DFT results

crystal; system; theory; remark; ⟨ECoN⟩ of Gd; mean Gd bond distance [angstrom]; mean Bader charge qB of gadolinium [e]; minimum distance between gadolinium atoms [angstrom]; minimum distance between Gd and the oxygen vacancy [angstrom]; average change in bond vectors far from the dopants [angstrom]
free-standing Hf0.5Zr0.5O2 slab (parent phase: polar orthorhombic Pca21, orientation: (010), cation layers: 6); polar axis c, Hf and Zr in alternate planes, 2×1 cell, bare, doped with 2 Gd for Hf and 1 O vacancy per 53 Å² cell, dopants in the outermost cation layer; r2SCAN+rVV10; not checked against measurements; 5.0; 2.224; 2.06; 3.56; 2.07; 0.01